## monoclinic ordered Mg$_{0.625}$Zn$_{0.375}$O (space group P2/m, #10), neutral $\mathrm{V_{Mg}}$ (site 2 of 3), 32-atom cell
DFT-r2SCAN results
mean outward shift of the defect site's first shell of neighbours: 0.110 Å
largest shift of a host atom: 0.151 Å